Calculated properties

* h-boron nitride (space group P6₃/mmc, #194), N-on-B antisite adjacent to a H interstitial, at the measured lattice, charge 0, spin 1/2, about Cs symmetry, nucleus: B with 3 N at 1.42 to 1.46 Å, 2.92 Å from the atom with the most spin, mean of 2 alike: DD-PBE0 on HSE06 geometries a_iso(¹¹B) -0.23 MHz, ¹¹B anisotropic hyperfine constant b (A∥ = a + 2b) 0.77 MHz, boron-11 quadrupole coupling constant (QCC) 3.77 MHz, atomic spin population (Voronoi partitioning) 0.005 electrons
* gallium nitride (GaN), Ga-site B adjacent to Ga-site Cd, charge 0, spin 1/2, about C1 symmetry, nucleus: B with 4 N at 1.61 to 1.67 Å, part of the defect, 1.61 Å from the atom with the most spin: DD-PBE0 on HSE06 geometries a_iso(¹¹B) -18.3 MHz, ¹¹B anisotropic hyperfine constant b (A∥ = a + 2b) 1.87 MHz, atomic spin population (Voronoi partitioning) -0.010 electrons
* 4H-silicon carbide (space group P6₃mc, #186), Si-site B adjacent to Si-site Be, 4H polytype, charge 0, spin 1/2, on the hexagonal site of Si and the hexagonal site of Si, about C1 symmetry, nucleus: B with 4 C at 1.60 to 1.91 Å, part of the defect, 3.54 Å from the atom with the most spin: PBEsol on HSE06 geometries (remark: the cell is far too small for this state) a_iso(¹¹B) -1.95 MHz, ¹¹B anisotropic hyperfine constant b (A∥ = a + 2b) 0.53 MHz, boron-11 quadrupole coupling constant (QCC) 1.71 MHz, atomic spin population (Voronoi partitioning) 0.004 electrons